DFT results

2H-MoS2 [P63/mmc], Sb on S's site, with the pure elements as reservoirs; HSE06 (remark: not checked against measurements); defect formation energy E^f for a mid-gap Fermi level: 1.92 eV; favoured charge state with the Fermi energy at the middle of the band gap: -1 e; energy of formation for net charge 0 with the electron chemical potential at the VBM: 2.54 eV; energy of formation for net charge -1 with the electron chemical potential at the VBM: 2.65 eV